Calculated properties

r2SCAN run on Heusler FeCo2Ge, (110) biaxial strain, ε = -1% finished: volume = 11 Å³/atom
PBEsol run on tetragonal Co2NiPd (P4/nmm) (remark: without LO-TO splitting) finished: highest zone-center phonon = 277 cm-1
r2SCAN+rVV10 run on triclinic SbS3 (P-1), constrained to the VS3 lattice finished: density of states within about 0.4 eV of the Fermi level = 0.280 states/eV per atom
PBEsol run on orthorhombic Mn2Co5Si (Pbam) (remark: doubtful: it relaxed to a cell whose proportions differ from the given one's by over 8%) finished: density of states within about 0.4 eV of the Fermi level = 1.105 states/eV per atom, spin polarisation near the Fermi level = 39.21 %, largest spin moment on one atom = 2.384 μB